Computed values

Within r²SCAN, bulk InSb (F-43m) in which 1.56% of the indium sites are occupied by tin (impurity density 2.3×10²⁰ cm⁻³) (ordered neutral dopants, undoped-host lattice (r2SCAN+rVV10), site sym. -43m) (remark: not checked against measurements) is found to have a mean NN distance d_NN of Sn of 2.854 Å, a Sn displacement from the substitutional site of 0.00 Å and an average bond length of the replaced host atom before doping of 2.824 Å.